Crystal; Symmetry; Method; Remark; Energy of mixing ΔE_mix (reference states: InP and AlP, both in space group P63mc) [meV/atom]
ordered Al0.5In0.5P; Cm; DFT-HSE06; doubtful: it includes the strain energy of another functional's geometry; 17.80